DFT results

- Y3ZnAl3Si2 (P-62m): r2SCAN imaginary dielectric function ε_2 (interband only) at 0.5 eV 28, imaginary dielectric function ε_2 (interband only) at 0.75 eV 24, imaginary dielectric function ε_2 (interband only) at 1 eV 28, imaginary dielectric function ε_2 (interband only) at 1.25 eV 26, imaginary dielectric function ε_2 (interband only) at 1.5 eV 29, imaginary dielectric function ε_2 (interband only) at 2 eV 29
- ZnAuYLa (No. 216): r2SCAN imaginary dielectric function ε_2 (interband only) at 3 eV 7.4, imaginary dielectric function ε_2 (interband only) at 5 eV 7.4
- RaTeSe₂ (No. 6): r2SCAN+rVV10 imaginary dielectric function ε_2 (interband only) at 0.5 eV 40, imaginary dielectric function ε_2 (interband only) at 0.75 eV 29, imaginary dielectric function ε_2 (interband only) at 1 eV 17, imaginary dielectric function ε_2 (interband only) at 1.25 eV 11, imaginary dielectric function ε_2 (interband only) at 1.5 eV 10, imaginary dielectric function ε_2 (interband only) at 2 eV 5.3
- AlPd₈Sb₂ (No. 71): r2SCAN imaginary dielectric function ε_2 (interband only) at 3 eV 9.1, imaginary dielectric function ε_2 (interband only) at 5 eV 6.2
- Pt₅RhLa₆ (No. 12): r2SCAN imaginary dielectric function ε_2 (interband only) at 3 eV 14, imaginary dielectric function ε_2 (interband only) at 5 eV 8.0
- Y₅Ge₃O (No. 193): r2SCAN imaginary dielectric function ε_2 (interband only) at 3 eV 13, imaginary dielectric function ε_2 (interband only) at 5 eV 9.2
- Ga₂RhCa₆ (No. 189): r2SCAN imaginary dielectric function ε_2 (interband only) at 3 eV 4.9, imaginary dielectric function ε_2 (interband only) at 5 eV 4.2
- BiPt₄Sr₂As₃ (No. 115): r2SCAN imaginary dielectric function ε_2 (interband only) at 0.5 eV 86, imaginary dielectric function ε_2 (interband only) at 0.75 eV 34, imaginary dielectric function ε_2 (interband only) at 1 eV 20, imaginary dielectric function ε_2 (interband only) at 1.25 eV 24, imaginary dielectric function ε_2 (interband only) at 1.5 eV 19, imaginary dielectric function ε_2 (interband only) at 2 eV 12